r2SCAN+rVV10 predicts that PbBr2 [Fm-3m, #225] has a magnetic moment of 0.00 μB per atom.
r2SCAN+D4 gives VO3H [Cc, #9] a magnetic moment of 0.00 μB per atom.